{"compound": "Si diffusion along the Σ13 (510)[001] symmetric tilt grain boundary in fcc Al", "method": "RPBE", "remark": "the same calculation in r2SCAN missed its lab check", "relative energy of substitutional Si, referenced to the most stable Si state there [eV]": 0.00, "ΔE(Si_Al–V_Al) vs. the lowest-energy Si configuration there [eV]": 0.22, "ΔE of the Si interstitial or interstitialcy vs. the most stable Si configuration there [eV]": 0.12}